[DFT-PBEsol] CoRu₂Sc₃ (space group Cmmm), (0 1 0) slab, 19.9 Å film: specific surface energy = 2.15 J m⁻²
[DFT-PBEsol] Al₅AsInN₅ (space group P3m1), neutral vacant aluminum site (Va(Al)) (site 4 of 5), 36-atom cell: N(E) within ~0.4 eV of E_F = 0.075 states/eV per atom